AgNi (#51) by GGA-PBEsol => formation energy 0.28 eV atom⁻¹
NbCr3C2N2 (C2/m) by rMS-RPBEl (remark: doubtful: it includes the strain energy of another functional's geometry) => formation energy -0.15 eV atom⁻¹
Tl₃SeO₃F₃ (#160) by GGA-PBEsol => formation energy -1.19 eV atom⁻¹
Co2Ga2Ge (P-3m1) by MACE-MPA-0 (machine-learned potential) => formation energy -0.26 eV atom⁻¹
ZrSiC₂ (#156) by PET-OMat-S (machine-learned potential) => formation energy -0.03 eV atom⁻¹
Al₂NiCo (#123) by GAM => formation energy -0.57 eV atom⁻¹
ScLaNa₂Te₄ (#10) by mBEEF => formation energy -1.45 eV atom⁻¹
Pb₆Ge₄Se₄TeS₅ (#6) by r²SCAN => formation energy -0.43 eV atom⁻¹
Ag₄MgAs₂ (#166) by PET-OMat-S (machine-learned potential) => formation energy -0.05 eV atom⁻¹
Zn₃MgCsAs₃ (#25) by GGA-PBEsol => formation energy -0.37 eV atom⁻¹
PdMoWV (#107) by PET-OMat-S (machine-learned potential) => formation energy -0.04 eV atom⁻¹
GaInN2 (P-3m1) by RPA@r²SCAN => formation energy -0.05 eV atom⁻¹
NbBaO₃ (#194) by r²SCAN => formation energy -3.13 eV atom⁻¹
GaNF (C2/m) by HSE (remark: doubtful: it includes the strain energy of another functional's geometry) => formation energy -1.00 eV atom⁻¹
Hg7Se6Te (R3m) by SevenNet-l3i5 (machine-learned potential) => formation energy -0.20 eV atom⁻¹
Pt₄Co₂Ni₅ (#8) by HSE (remark: doubtful: it includes the strain energy of another functional's geometry) => formation energy -0.27 eV atom⁻¹